{"compound": "BeCd4S5", "space_group": "I-4", "method": "DFT (r2SCAN)", "E_f [eV per atom]": -0.87}
{"compound": "TiMn3N4", "space_group": "Pm-3m", "method": "DFT (r2SCAN)", "E_f [eV per atom]": -0.93}
{"compound": "Nb3Lu2N", "space_group": "P4/nmm", "method": "DFT (r2SCAN)", "E_f [eV per atom]": -0.63}
{"compound": "antifluorite rubidium monoxide", "measured": "formation enthalpy -78.9 kcal/mol (marked doubtful in source)", "method": "DFT (r2SCAN)", "E_f [eV per atom]": -1.06}
{"compound": "Mo4Cu2Sr3O16", "space_group": "P-1", "method": "hybrid DFT (HSE06)", "E_f [eV per atom]": -2.19}
{"compound": "Ba6Ga2TeO12", "space_group": "C2/m", "method": "r2SCAN+rVV10", "E_f [eV per atom]": -2.61}
{"compound": "AuFe2", "space_group": "I4/mmm", "method": "DFT (r2SCAN)", "E_f [eV per atom]": 0.05}
{"compound": "LiNa2Sb", "space_group": "P63/mmc", "method": "r2SCAN+rVV10", "E_f [eV per atom]": -0.63}
{"compound": "Cu2CsSb", "space_group": "P4212", "method": "vdW-DF3-opt2", "E_f [eV per atom]": -0.19}
{"compound": "Ca2MnIr2", "space_group": "Immm", "method": "DFT (r2SCAN)", "E_f [eV per atom]": -0.45}
{"compound": "MgGaAlSnN4", "space_group": "I-4", "method": "DFT (r2SCAN)", "E_f [eV per atom]": -0.78}
{"compound": "Cd8Cu16GeSi8Te7S24", "space_group": "Cm", "method": "r2SCANh", "E_f [eV per atom]": -0.52}
{"compound": "Ti2B2C", "space_group": "R-3m", "method": "DFT (r2SCAN)", "E_f [eV per atom]": -1.05}
{"compound": "Cu3AsTe3Se", "space_group": "R3m", "method": "DFT (r2SCAN)", "E_f [eV per atom]": -0.08}
{"compound": "Ga18La12Cs5Ge10", "space_group": "Pmm2", "method": "r2SCAN+rVV10", "E_f [eV per atom]": -0.69}
{"compound": "magnesium tungstate (MgWO4)", "space_group": "C2", "measured": "MgWO4 (P2/c): formation enthalpy -345.2 kcal/mol (298 K)", "method": "DFT (PBEsol)", "E_f [eV per atom]": -2.39}
{"compound": "AlGa2ZnLi3S7", "space_group": "P1", "method": "r2SCAN+rVV10", "E_f [eV per atom]": -1.20}
{"compound": "Mg7Co2O9", "space_group": "Cmmm", "method": "hybrid DFT (HSE06)", "E_f [eV per atom]": -2.51}
{"compound": "CsTi6Ru8Os8Al8As2", "space_group": "P4/mmm", "method": "DFT (r2SCAN)", "E_f [eV per atom]": -0.62}
{"compound": "Al4Ga2Be2O11", "space_group": "C2/c", "method": "DFT (r2SCAN)", "E_f [eV per atom]": -2.84}
{"compound": "tantalum nitride (TaN)", "space_group": "P-62m", "measured": "TaN (phase not stated): formation enthalpy -58.2 kcal/mol (298 K)", "method": "DFT (r2SCAN)", "E_f [eV per atom]": -1.35}
{"compound": "La3B3N", "space_group": "P-1", "method": "DFT (PBEsol)", "E_f [eV per atom]": -0.65}
{"compound": "PdCaO2", "space_group": "P4/mmm", "method": "r2SCAN+rVV10", "E_f [eV per atom]": -1.85}
{"compound": "VP2O6", "space_group": "C2/c", "method": "r2SCAN+U", "E_f [eV per atom]": -2.44}
{"compound": "potassium tetratungstate (K2W4O13)", "space_group": "P-3", "method": "r2SCAN+rVV10", "E_f [eV per atom]": -2.39}
{"compound": "Rh4CoFe3", "space_group": "Im-3m", "method": "DFT (r2SCAN)", "E_f [eV per atom]": -0.18}
{"compound": "Al6TiLi", "space_group": "P4/mmm", "method": "DFT (r2SCAN)", "E_f [eV per atom]": -0.25}
{"compound": "Hg2BF7", "space_group": "C2/m", "method": "HSE06+D3", "E_f [eV per atom]": -2.06}
{"compound": "ZnBeGe2As4", "space_group": "I-4", "method": "DFT (r2SCAN)", "E_f [eV per atom]": -0.23}
{"compound": "TiCu2CaO4", "space_group": "P2/c", "method": "hybrid DFT (HSE06)", "E_f [eV per atom]": -2.19}
{"compound": "La3Bi2Ni2O4", "space_group": "I4/mmm", "method": "r2SCAN+rVV10", "E_f [eV per atom]": -2.27}
{"compound": "SnCuNaTeSe", "space_group": "Pnma", "method": "DFT (r2SCAN)", "E_f [eV per atom]": -0.53}